Calculated properties

Al₃F₁₂KNa₂ [No. 12]; DFT (r2SCAN); calculated minimum direct band gap: 7.41 eV